{"compound": "SnGe2Si2", "space_group": "No. 8", "method": "HSE06", "conduction-band effective mass [m0]": 0.23}
{"compound": "InAl3As4", "space_group": "P-43m", "system": "+0.8% uniaxial strain along [001]", "method": "PBEsol", "V/N [Å^3/atom]": 24}
{"compound": "BaAgGe3", "space_group": "No. 107", "method": "MS1", "heat of formation [eV atom⁻¹]": -0.4}
{"compound": "Ba4ZnBi5", "space_group": "No. 12", "method": "r2SCAN", "heat of formation [eV atom⁻¹]": -0.8}
{"compound": "Mn3Pt", "space_group": "P63/mmc", "method": "HSE06", "remark": "doubtful: a missing or small moment may come from starting with too little spin, or none; without LO-TO splitting", "top zone-centre optical mode [cm-1]": 342}
{"compound": "Ti2Cu3", "space_group": "No. 12", "system": "on the lattice of Ti2Pd3", "method": "WC", "average DOS within approximately ±0.2 eV of the Fermi level [states/eV per atom]": 1.190}
{"compound": "Sc4AsS3", "space_group": "No. 139", "method": "PBEsol", "V/N [Å^3/atom]": 18}
{"compound": "HfNiGe", "space_group": "No. 62", "method": "PET-OMAD-S (machine-learned potential)", "V/N [Å^3/atom]": 15}
{"compound": "Ti2S", "space_group": "No. 194", "method": "r2SCAN", "heat of formation [eV atom⁻¹]": -1.1}
{"compound": "Ga7As4Sb3", "space_group": "No. 160", "method": "MACE-MPA-0 (machine-learned potential)", "V/N [Å^3/atom]": 26}
{"compound": "Co4AlIn2Ge", "space_group": "No. 47", "method": "r2SCAN", "average DOS within approximately ±0.2 eV of the Fermi level [states/eV per atom]": 0.413, "degree of spin polarisation around EF [%]": 0.87, "maximum local spin moment [Bohr magnetons]": 0.908}
{"compound": "MgHgO2", "space_group": "No. 166", "system": "at 4 GPa", "method": "HSE06", "calculated band-gap energy [eV]": 3.1}